hexagonal intermetallic CsTi3Bi5 in P6/mmm by r²SCAN+rVV10 => mass per unit volume 8.07 g/cm3, energy above the lowest-energy combination of other phases -46 meV/atom, E_coh 3.53 eV per atom, DOS(EF) 0.51 per eV per atom